Computed values

Q: What does rev-vdW-DF2+U give for the (100) facet of tetragonal GdCr2Si2 (gadolinium chromium silicide) (I4/mmm) (thickness t = 7.6 Å) (remark: doubtful)?
A: The vacuum work function is 4.47 eV.

Q: What does PBEsol give for the (100) facet of orthorhombic K2PdS2 (potassium palladium sulfide) (Immm) (thickness t = 10.8 Å)?
A: The E_surf is 0.89 J m-2.

Task: estimate the HSEsol result for a neutral Ga-on-Pt antisite (site 3 of 3) in orthorhombic La-Y-Pt-Ga compound La2YPt4Ga3 (C222) (30-atom host supercell).
Answer: density of states N(E) averaged over approximately EF ± 0.4 eV 0.484 states/eV per atom

Task: estimate the DD-RSH-CAM result for rhombohedral BaTl2MoWO8 (R3m).
Answer: computed VBM–CBM gap 5.99 eV

Task: estimate the LDA result for Br substituting for Te (6-fold site) in Bi3Te2S (P-3m1) (1 in 12).
Answer: computed energy separation between the highest filled and lowest empty states 0.000 eV

Q: What does BEEF-vdW give for orthorhombic La3PAs2(100) (Immm) (thickness t = 8.6 Å)?
A: The IP is 3.76 eV.

Q: What does LDA give for tetragonal GaAl4N5 (gallium aluminum nitride) (I4/m)?
A: The computed VBM–CBM gap is 3.40 eV.

Q: What does r2SCAN+rVV10 give for rhombohedral Mn-Fe compound Mn3Fe4 (R3m) (remark: not the ground state)?
A: The spin polarisation near the Fermi level is -51.11 % and the maximum site-projected spin moment is 3.540 μB.